Computed values

Formula, Space group, Functional, Result
tetragonal GaNiLaN, P4/nmm, r²SCAN, field gradient Vzz (N) 1.50 ×10²¹ V/m²; field gradient's asymmetry (N) 0.00; quadrupole coupling size (N) 0.740 MHz; highest NQR line (N) 0.555 MHz
cubic ZnRuLa₄, F4̄3m, r²SCAN, field gradient Vzz (Ru) 5.96 ×10²¹ V/m²; field gradient's asymmetry (Ru) 0.00; quadrupole coupling size (Ru) 66.3 MHz; highest NQR line (Ru) 19.9 MHz; field gradient Vzz (Zn) -0.81 ×10²¹ V/m²; field gradient's asymmetry (Zn) 0.00
rhombohedral PuCoF₆, R3̄, r²SCAN+U, field gradient Vzz (Co) 9.21 ×10²¹ V/m²; field gradient's asymmetry (Co) 0.00; quadrupole coupling size (Co) 93.6 MHz; highest NQR line (Co) 20.0 MHz; field gradient Vzz (F) 6.78 ×10²¹ V/m²; field gradient's asymmetry (F) 0.20
melanothallite (Cu₂OCl₂), -, r²SCAN+U, field gradient Vzz (Cu) -8.49 ×10²¹ V/m²; field gradient's asymmetry (Cu) 0.35; quadrupole coupling size (Cu) 45.1 MHz; highest NQR line (Cu) 23.0 MHz; field gradient Vzz (O) -2.69 ×10²¹ V/m²; field gradient's asymmetry (O) 0.66
rhombohedral ZnCd₃Rb₂F₁₂, R3̄m, r²SCAN, field gradient Vzz (Rb) -1.25 ×10²¹ V/m²; field gradient's asymmetry (Rb) 0.00; quadrupole coupling size (Rb) 4.04 MHz; highest NQR line (Rb) 2.02 MHz; field gradient Vzz (Cd) -3.46 ×10²¹ V/m²; field gradient's asymmetry (Cd) 0.79
orthorhombic Fe₄Hf₂ScGe₄, Immm, r²SCAN, field gradient Vzz (Sc) -1.35 ×10²¹ V/m²; field gradient's asymmetry (Sc) 0.70; quadrupole coupling size (Sc) 7.20 MHz; highest NQR line (Sc) 1.46 MHz; field gradient Vzz (Hf) -10.9 ×10²¹ V/m²; field gradient's asymmetry (Hf) 0.21
YPt5Si, P4/mmm, r²SCAN, field gradient Vzz (Y) -1.46 ×10²¹ V/m²; field gradient's asymmetry (Y) 0.00; field gradient Vzz (Si) 0.63 ×10²¹ V/m²; field gradient's asymmetry (Si) 0.00
tetragonal Al₅Mn₂Ti, I4/mmm, r²SCAN, field gradient Vzz (Ti) -0.52 ×10²¹ V/m²; field gradient's asymmetry (Ti) 0.00; quadrupole coupling size (Ti) 3.13 MHz; highest NQR line (Ti) 0.671 MHz; field gradient Vzz (Mn) 3.78 ×10²¹ V/m²; field gradient's asymmetry (Mn) 0.00
rhombohedral Pu₃K₃TeS₈, R3̄m, r²SCAN+rVV10, field gradient Vzz (K) -1.71 ×10²¹ V/m²; field gradient's asymmetry (K) 0.03; quadrupole coupling size (K) 2.49 MHz; highest NQR line (K) 1.25 MHz; field gradient Vzz (Te) -7.69 ×10²¹ V/m²; field gradient's asymmetry (Te) 0.00
orthorhombic Co₂YAsN, Cmcm, r²SCAN, field gradient Vzz (As) 2.11 ×10²¹ V/m²; field gradient's asymmetry (As) 0.16; quadrupole coupling size (As) 15.9 MHz; highest NQR line (As) 7.96 MHz; field gradient Vzz (N) 0.79 ×10²¹ V/m²; field gradient's asymmetry (N) 0.53
B-type AlP₃O₉, P2₁/c, r²SCAN, field gradient Vzz (Al) -0.31 ×10²¹ V/m²; field gradient's asymmetry (Al) 0.52; quadrupole coupling size (Al) 1.10 MHz; highest NQR line (Al) 0.316 MHz
monoclinic Ba₆AsSe₂I₃, C2/m, r²SCAN+rVV10, field gradient Vzz (As) 1.96 ×10²¹ V/m²; field gradient's asymmetry (As) 0.02; quadrupole coupling size (As) 14.7 MHz; highest NQR line (As) 7.37 MHz; field gradient Vzz (Se) 1.66 ×10²¹ V/m²; field gradient's asymmetry (Se) 0.05
tetragonal Al₃Cu₄Mg, P4/mmm, r²SCAN, field gradient Vzz (Mg) -0.09 ×10²¹ V/m²; field gradient's asymmetry (Mg) 0.00; quadrupole coupling size (Mg) 0.426 MHz; highest NQR line (Mg) 0.128 MHz; field gradient Vzz (Cu) -0.43 ×10²¹ V/m²; field gradient's asymmetry (Cu) 0.21
SrRh2Cu3, Cmcm, r²SCAN, field gradient Vzz (Sr) -6.05 ×10²¹ V/m²; field gradient's asymmetry (Sr) 0.07; quadrupole coupling size (Sr) 44.6 MHz; highest NQR line (Sr) 7.44 MHz; field gradient Vzz (Rh) 5.39 ×10²¹ V/m²; field gradient's asymmetry (Rh) 0.40
tetragonal In₂Y₅Ge, I4/mcm, r²SCAN, field gradient Vzz (In) -8.85 ×10²¹ V/m²; field gradient's asymmetry (In) 0.92; quadrupole coupling size (In) 165 MHz; highest NQR line (In) 25.5 MHz; field gradient Vzz (Ge) 2.11 ×10²¹ V/m²; field gradient's asymmetry (Ge) 0.00
rhombohedral SnTi₄Te₈, R3̄m, r²SCAN+rVV10, field gradient Vzz (Sn) -2.06 ×10²¹ V/m²; field gradient's asymmetry (Sn) 0.00
tetragonal Zn₃Ag₄Mg, P4/mmm, r²SCAN, field gradient Vzz (Mg) -0.13 ×10²¹ V/m²; field gradient's asymmetry (Mg) 0.00; quadrupole coupling size (Mg) 0.613 MHz; highest NQR line (Mg) 0.184 MHz; field gradient Vzz (Ag) -0.98 ×10²¹ V/m²; field gradient's asymmetry (Ag) 0.37
orthorhombic Ru₂YSiC, Cmcm, r²SCAN, field gradient Vzz (Y) -1.12 ×10²¹ V/m²; field gradient's asymmetry (Y) 0.42; field gradient Vzz (Ru) -8.42 ×10²¹ V/m²; field gradient's asymmetry (Ru) 0.52; quadrupole coupling size (Ru) 93.7 MHz; highest NQR line (Ru) 26.8 MHz
tetragonal Sn₂Pd₉Zr, P4/mmm, r²SCAN, field gradient Vzz (Zr) 0.88 ×10²¹ V/m²; field gradient's asymmetry (Zr) 0.00; quadrupole coupling size (Zr) 3.74 MHz; highest NQR line (Zr) 1.12 MHz
cubic BiBa₂TeO₆, Fm3̄m, r²SCAN, field gradient Vzz (Ba) 0.00 ×10²¹ V/m²; field gradient Vzz (Bi) 0.00 ×10²¹ V/m²; field gradient Vzz (Te) 0.00 ×10²¹ V/m²; field gradient Vzz (O) 10.0 ×10²¹ V/m²; field gradient's asymmetry (O) 0.00; quadrupole coupling size (O) 6.22 MHz
cubic Ga₂Ni₆Y₃, Im3̄m, r²SCAN, field gradient Vzz (Ga) 4.73 ×10²¹ V/m²; field gradient's asymmetry (Ga) 0.00; quadrupole coupling size (Ga) 19.6 MHz; highest NQR line (Ga) 9.78 MHz
tetragonal AlMn₄Ti₃, P4/mmm, r²SCAN, field gradient Vzz (Al) -1.41 ×10²¹ V/m²; field gradient's asymmetry (Al) 0.00; quadrupole coupling size (Al) 5.00 MHz; highest NQR line (Al) 1.50 MHz
monoclinic GdSrLiS₃, C2/m, r²SCAN, field gradient Vzz (Li) -0.128 ×10²¹ V/m²; field gradient's asymmetry (Li) 0.19; quadrupole coupling size (Li) 0.124 MHz; highest NQR line (Li) 0.062 MHz; field gradient Vzz (Sr) 3.21 ×10²¹ V/m²; field gradient's asymmetry (Sr) 0.13
orthorhombic Zn₂Pt₃Mg, Cmmm, r²SCAN, field gradient Vzz (Mg) -0.76 ×10²¹ V/m²; field gradient's asymmetry (Mg) 0.08; quadrupole coupling size (Mg) 3.65 MHz; highest NQR line (Mg) 1.09 MHz
orthorhombic HgAgPO₄, Fdd2, r²SCAN, field gradient Vzz (Ag) -15.4 ×10²¹ V/m²; field gradient's asymmetry (Ag) 0.18; field gradient Vzz (P) -1.90 ×10²¹ V/m²; field gradient's asymmetry (P) 0.86
orthorhombic Fe₅CrTi₆, Immm, r²SCAN, field gradient Vzz (Cr) -0.45 ×10²¹ V/m²; field gradient's asymmetry (Cr) 0.80; quadrupole coupling size (Cr) 1.64 MHz; highest NQR line (Cr) 0.903 MHz
LaNiIrSn2, P4/nmm, r²SCAN, field gradient Vzz (La) 0.14 ×10²¹ V/m²; field gradient's asymmetry (La) 0.00; quadrupole coupling size (La) 0.719 MHz; highest NQR line (La) 0.154 MHz; field gradient Vzz (Ni) -1.74 ×10²¹ V/m²; field gradient's asymmetry (Ni) 0.00
tetragonal EuCs₂Br₂Cl₂, I4/mmm, r²SCAN+rVV10, field gradient Vzz (Cl) 1.30 ×10²¹ V/m²; field gradient's asymmetry (Cl) 0.87; quadrupole coupling size (Cl) 2.57 MHz; highest NQR line (Cl) 1.44 MHz
YPdGa6, P4/mmm, r²SCAN, field gradient Vzz (Y) 2.87 ×10²¹ V/m²; field gradient's asymmetry (Y) 0.00; field gradient Vzz (Pd) 2.68 ×10²¹ V/m²; field gradient's asymmetry (Pd) 0.00; quadrupole coupling size (Pd) 42.8 MHz; highest NQR line (Pd) 12.8 MHz
orthorhombic Ag₂LiIBr₂, Cmc2₁, r²SCAN+rVV10, field gradient Vzz (Li) -0.055 ×10²¹ V/m²; field gradient's asymmetry (Li) 0.63; quadrupole coupling size (Li) 0.053 MHz; highest NQR line (Li) 0.028 MHz; field gradient Vzz (Ag) -1.95 ×10²¹ V/m²; field gradient's asymmetry (Ag) 0.21
triclinic Mn₅FeP₆O₂₄, P1, r²SCAN+U, field gradient Vzz (Fe) 2.29 ×10²¹ V/m²; field gradient's asymmetry (Fe) 0.57
Hf2MoCo, P4/mmm, r²SCAN, field gradient Vzz (Hf) 7.53 ×10²¹ V/m²; field gradient's asymmetry (Hf) 0.00; quadrupole coupling size (Hf) 614 MHz; highest NQR line (Hf) 132 MHz; field gradient Vzz (Mo) -5.78 ×10²¹ V/m²; field gradient's asymmetry (Mo) 0.00